At the transition-state theory on optB88-vdW//r²SCAN+rVV10 level, the reaction O-H* + Ru(EtCp)2 → O-Ru(EtCp)* + EtCpH (Ru(EtCp)2 = bis(ethylcyclopentadienyl)ruthenium) at a full inhibitor layer of pivalic acid (bound by tBuCOOH + OH* → C5H9O2* + H2O; 2.8 per nm²), less one molecule per cell, on amorphous SiO2 with 4.1×10¹⁴ OH/cm² (1.45 nm² cell, gas at 10 Pa) (remark: not checked against measurements; one patch of a glass that a learned potential made; the separated products may be too high; the slab has a lower form; with estimated vibrations) shows a log10 of the rate constant of desorption of the gaseous product in s⁻¹ (250 °C) of 6.4. At the r²SCAN+rVV10 level, the reaction butanal → butanal* (bound by its C and its O, with one of the surface's OH pulled off it and onto the C) on Cu2O(100) with a bridging OH density of 5.6 nm⁻², as a model of the native oxide on Cu (1.43 nm² cell) shows a C-O distance at the transition state (a bond that the reaction forms) of 1.82 Å, a O-Cu distance at the transition state (a bond that the reaction forms) of 2.09 Å, a lower bound on the transition state's imaginary frequency of 172 cm-1 and a zero-point correction to the transition-state energy (relative to the separated reactants) of 0.03 eV. At the r²SCAN+rVV10 level, tetrakis(dimethylamido)hafnium adsorbed on a full inhibitor layer of 1-hexene (bound by BuCHCH2 → C6H11* + ½ H2; 3.4 per nm²) on bare W(110) (1.48 nm² cell) (remark: not checked against measurements) shows a molecular adsorption energy (negative if bound) of -0.88 eV. At the transition-state theory on rev-vdW-DF2//r²SCAN+rVV10 level, the reaction Ru(acac)2(CO)2 → C12H13O6Ru* + H* (by C-H scission, with the H going to the surface's N; Ru(acac)2(CO)2 = bis(acetylacetonato)dicarbonylruthenium) on bare (100) face of TiN (1.78 nm² cell, gas at 10 Pa) (remark: this method missed its lab check on sticking probabilities) shows a log10 of the reverse rate constant in s⁻¹ (250 °C) of 8.3. According to r²SCAN+rVV10, the reaction MoO2Br* + H2 → MoHO2* + HBr on amorphous HfO2 with 6.7 OH per square nanometre, following O-H* + MoO2Br2 → O-MoO2Br* + HBr (1.19 nm² cell) (remark: one patch of a glass that a learned potential made) has a length of the new Mo-H bond in the product of 1.76 Å. According to transition-state theory on r²SCAN+rVV10, the reaction [C2H3O2]* + Ru(acac)2(CO)2 → [C2H3O2]Ru(acac)2(CO)* + CO (Ru(acac)2(CO)2 = bis(acetylacetonato)dicarbonylruthenium) at a full inhibitor layer of acetic acid (bound by AcOH → C2H3O2* + ½ H2; 7.6 per nm²), less one molecule per cell, on bare Ru(0001) (1.57 nm² cell, gas at 10 Pa) (remark: not checked against measurements; the separated products may be too high; with estimated vibrations) has a Arrhenius activation energy of desorption of the gaseous product (250 °C) of 0.31 eV, a log10 of the prefactor of desorption of the gaseous product in s⁻¹ (250 °C) of 15.4 and a log10 of the rate constant of desorption of the gaseous product in s⁻¹ (250 °C) of 12.4. At the transition-state theory on optB88-vdW//r²SCAN+rVV10 level, the reaction Si-H* + MoO2(acac)2 → Si-(MoO2(acac)2·H)* (MoO2(acac)2 = bis(acetylacetonato)dioxomolybdenum) on Si(100)-(2×1), with one H on each dimer atom (2.36 nm² cell, gas at 10 Pa) (remark: r2SCAN+rVV10 missed its lab check on sticking probabilities; a spin crossing wasn't calculated; the path was followed in a higher electronic state) shows a log10 of the net rate per site in s⁻¹, ignoring competing reactions (150 °C) of -2.6, a log10 of the net rate per site in s⁻¹, ignoring competing reactions (250 °C) of -2.7, a log10 of the net rate per site in s⁻¹, ignoring competing reactions (350 °C) of -3.9 and a log10 of the net rate per site in s⁻¹, ignoring competing reactions (450 °C) of -5.3. According to rev-vdW-DF2//r²SCAN+rVV10, the reaction MoF6 → MoF4* + F* + F* at a full inhibitor layer of butanal (bound by butanal → C4H7O* + ½ H2; 5.9 per nm²), less one molecule per cell, on clean molybdenum (110) surface (1.54 nm² cell) (remark: not checked against measurements; the inhibitors move aside, over an unknown barrier) has a reaction energy (from the separated reactants to the adsorbed products) of -2.15 eV.